{"formula": "monoclinic LaVO4", "xc": "DFT-r2SCAN", "net magnetic moment μ [μB per atom]": 0.00}
{"formula": "YNi4Cu", "sg": "P-6m2", "xc": "DFT-r2SCAN", "net magnetic moment μ [μB per atom]": 0.21}
{"formula": "CaGeCl4", "sg": "C2", "xc": "vdW-DF-cx", "net magnetic moment μ [μB per atom]": 0.00}
{"formula": "RhPdCuSn", "sg": "F-43m", "xc": "DFT-r2SCAN", "net magnetic moment μ [μB per atom]": 0.00}
{"formula": "Zr2VAs2", "sg": "P4/nmm", "xc": "r2SCAN+rVV10", "net magnetic moment μ [μB per atom]": 0.00}
{"formula": "YZrBi", "sg": "P4/nmm", "xc": "DFT-PBE", "net magnetic moment μ [μB per atom]": 0.00}
{"formula": "LiAlSi2N4", "sg": "I-4", "xc": "DFT-r2SCAN", "net magnetic moment μ [μB per atom]": 0.00}
{"formula": "KAlMo2O8", "sg": "P-3m1", "xc": "PBE0", "net magnetic moment μ [μB per atom]": 0.00}
{"formula": "BaPdPb", "sg": "Pnma", "xc": "DFT-r2SCAN", "net magnetic moment μ [μB per atom]": 0.00}
{"formula": "Cs2RbBiF6", "sg": "P21/c", "xc": "DFT-r2SCAN", "net magnetic moment μ [μB per atom]": 0.00}
{"formula": "La2ThN3", "sg": "P-3m1", "xc": "DFT-PBE", "net magnetic moment μ [μB per atom]": 0.00}
{"formula": "AcAlO3", "sg": "Pnma", "xc": "DFT-r2SCAN", "net magnetic moment μ [μB per atom]": 0.00}
{"formula": "Ni9S8", "sg": "Fm-3m", "xc": "r2SCAN+rVV10", "net magnetic moment μ [μB per atom]": 0.28}
{"formula": "La2GeI2", "sg": "R-3m", "xc": "vdW-DF3-opt2", "net magnetic moment μ [μB per atom]": 0.00}
{"formula": "full-Heusler Co2ZrSn", "xc": "DFT-PBE", "net magnetic moment μ [μB per atom]": 0.50, "experimental value": "saturation moment per atom = 0.453 μB (Heusler)"}
{"formula": "La2ZnNiO6", "sg": "R-3", "xc": "r2SCAN+U", "net magnetic moment μ [μB per atom]": 0.00}
{"formula": "La4Rh7Tl6", "sg": "Im-3m", "xc": "DFT-r2SCAN", "net magnetic moment μ [μB per atom]": 0.00}
{"formula": "α-AgGaO2", "sg": "R-3m", "xc": "r2SCAN+rVV10", "net magnetic moment μ [μB per atom]": 0.00}
{"formula": "BaThPt2", "sg": "Pmmn", "xc": "r2SCAN+rVV10", "net magnetic moment μ [μB per atom]": 0.00}
{"formula": "Nb5Se6S4", "sg": "P-6m2", "xc": "DFT-PBE", "net magnetic moment μ [μB per atom]": 0.04}
{"formula": "RbYCu2Sb2", "sg": "P-3m1", "xc": "DFT-r2SCAN", "net magnetic moment μ [μB per atom]": 0.00}
{"formula": "TiTe3", "sg": "P21/m", "xc": "r2SCAN+rVV10", "net magnetic moment μ [μB per atom]": 0.00}
{"formula": "BaReOsP2", "sg": "P4/nmm", "xc": "DFT-PBE", "net magnetic moment μ [μB per atom]": 0.00}
{"formula": "chalcopyrite CuAlS2", "sg": "I-42d", "xc": "r2SCAN+rVV10", "net magnetic moment μ [μB per atom]": 0.00}
{"formula": "Co2NiAl3", "sg": "P-3m1", "xc": "DFT-r2SCAN", "net magnetic moment μ [μB per atom]": 0.26}
{"formula": "Ir2Be", "sg": "I4/mcm", "xc": "DFT-PBE", "net magnetic moment μ [μB per atom]": 0.00}
{"formula": "LaNBr", "sg": "C2/m", "xc": "r2SCAN+D4", "net magnetic moment μ [μB per atom]": 0.00}
{"formula": "Ta7Mo2Hg", "sg": "P4/nmm", "xc": "r2SCAN+rVV10", "net magnetic moment μ [μB per atom]": 0.00}
{"formula": "NaCl-type TlBr", "xc": "DFT-r2SCAN", "net magnetic moment μ [μB per atom]": 0.00}
{"formula": "HfCoGa5", "sg": "P4/nmm", "xc": "DFT-r2SCAN", "net magnetic moment μ [μB per atom]": 0.10}
{"formula": "Be3HCO3(OH)", "sg": "Pm", "xc": "DFT-r2SCAN", "net magnetic moment μ [μB per atom]": 0.00}
{"formula": "Be2ZrTe4", "sg": "R-3m", "xc": "r2SCAN+rVV10", "net magnetic moment μ [μB per atom]": 0.00}